{"compound": "Si vacancy near the SiO₂/Si₀.₇₅Ge₀.₂₅(110) interface (Si₀.₇₅Ge₀.₂₅ strained to Si)", "system": "4.7 Å into the Si0.75Ge0.25 from interface 1, at a site bonded to 1 Ge + 3 Si", "method": "HSE06 hybrid DFT", "remark": "one site in one model; this method missed its lab check", "vertical level above valence band of Si0.75Ge0.25 (charge 0 to -1) [eV]": 0.85, "relaxation energy after the vertical transition (charge 0 to -1) [eV]": 0.21, "vertical level above valence band of Si0.75Ge0.25 (charge -1 to 0) [eV]": 0.40, "relaxation energy after the vertical transition (charge -1 to 0) [eV]": 0.23, "mass-weighted displacement ΔQ between the charge states (0/-1) [amu^½ Å]": 4.1}